Simulation summary

rev-vdW-DF2 predicts that the reaction Ir(CH2CHCHCH2)(Cp)* → Ir(CH2CHCHCH2)* + (Cp)* on Ir(111) precovered with 5.6 NH per nm² (simulation cell of 1.61 nm² in the surface plane) (remark: the layer has a lower arrangement that the search missed; counts from the reactant's rearranged layer; the top may be too high, as its layer is in a higher form than the reactant's; the search may have missed a lower arrangement of the layer; DFT didn't follow the whole path) has a Ir-C distance in the transition state (breaking bond) of 2.24 Å, a magnitude of the transition state's imaginary frequency (rigid slab) of 34 cm-1, a net Bader charge on the adsorbate in the transition state of -0.04 e and a zero-point correction to the forward barrier of -0.04 eV.